Simulation summary

According to r2SCAN, the (11-22) facet of TaCu2 (P6/mmm, #191) has a specific surface energy of 2.39 J/m2.
According to r2SCAN, the (10-10) facet of MAX-phase Ti2GaN has a specific surface energy of 1.76 J/m2.
According to r2SCAN, the (101) surface of Ti2NbAl5 (I4/mmm) has a specific surface energy of 1.85 J/m2.
At the r2SCAN level, the (11-20) facet of CaNi5 (P6/mmm, #191) shows a specific surface energy of 1.81 J/m2.
At the r2SCAN level, the (001) facet of MgPdAu4 (C2/m, #12) shows a specific surface energy of 0.99 J/m2.
According to r2SCAN+rVV10, the (210) facet of cubic KCaCl3 (remark: perhaps lowered by a distortion) has a specific surface energy of 0.32 J/m2.
According to r2SCAN, the (51-2) facet of Cu13Ga2 (C2/m, #12) has a specific surface energy of 1.41 J/m2.
At the r2SCAN level, the (012) surface of BaCu4S3 (Pnma) shows a specific surface energy of 0.50 J/m2.
According to r2SCAN, the (331) facet of full-Heusler Co2CrAl has a specific surface energy of 2.79 J/m2.
At the r2SCAN level, the (101) surface of Fe8Al (I4/mmm) shows a specific surface energy of 2.34 J/m2.
According to r2SCAN, the (112) facet of Sc3Au5 (P4/mmm, #123) has a specific surface energy of 1.37 J/m2.
According to r2SCAN+rVV10, the (11-2) facet of HgSbP (C2, #5) has a specific surface energy of 0.45 J/m2.
According to r2SCAN, the (010) surface of FeRh6B3 (Cmc21) has a specific surface energy of 2.25 J/m2.
According to r2SCAN, the (130) surface of CsLaCdTe3 (Cmcm) has a specific surface energy of 0.26 J/m2.
According to r2SCAN+rVV10, the (01-12) facet of Sr2(CN2)F2 (P-3m1, #164) has a specific surface energy of 0.65 J/m2.
According to r2SCAN+rVV10, the (310) facet of Pb3GeTe4 (Pm-3m, #221) (remark: perhaps lowered by a distortion) has a specific surface energy of 0.32 J/m2.
According to r2SCAN, the (10-11) facet of Ir3Si2 (P-6m2, #187) (remark: perhaps lowered by a distortion) has a specific surface energy of 0.90 J/m2.
According to r2SCAN, the (112) facet of TiNiPt6 (P4/mmm, #123) has a specific surface energy of 1.94 J/m2.
According to r2SCAN+rVV10, the (001) facet of UO2(OH)2 (Pbca, #61) has a specific surface energy of 0.32 J/m2.
At the r2SCAN level, the (10-10) facet of Y3CuGeSe7 (P63, #173) shows a specific surface energy of 0.56 J/m2.
At the r2SCAN level, the (10-11) facet of TbPt3Zn2 (P63/mmc, #194) shows a specific surface energy of 1.52 J/m2.
According to r2SCAN, the (10-10) facet of CaCu5-type YNi5 has a specific surface energy of 2.08 J/m2.
At the r2SCAN level, the (311) facet of zinc blende InSb shows a specific surface energy of 0.53 J/m2.
At the r2SCAN level, the (11-1) facet of Zr3SnO8 (P1, #1) shows a specific surface energy of 1.29 J/m2.
According to r2SCAN+rVV10, the (40-1) facet of AsTeBr (C2/m, #12) has a specific surface energy of 0.27 J/m2.
At the r2SCAN level, the (130) facet of Tb2Rh3Ga5 (Ibam, #72) shows a specific surface energy of 1.56 J/m2.
At the r2SCAN level, the (101) facet of gamma-P3N5 (remark: may be polar) shows a specific surface energy of 1.72 J/m2.
According to r2SCAN, the (10-3) facet of HfSe2S (P21/m, #11) (remark: perhaps lowered by a distortion) has a specific surface energy of 0.11 J/m2.
According to r2SCAN, the (110) surface of Sr2Fe(CN)2 (Ibam) (no spin) has a specific surface energy of 1.04 J/m2.
At the r2SCAN level, the (105) facet of CaFe2As2 (I4/mmm, #139) shows a specific surface energy of 0.69 J/m2.
According to r2SCAN, the (100) facet of A-site-ordered perovskite SrCu3Fe4O12 has a specific surface energy of 1.21 J/m2.
At the r2SCAN+rVV10 level, the (110) surface of Al2SiTe (I-42d) shows a specific surface energy of 0.84 J/m2.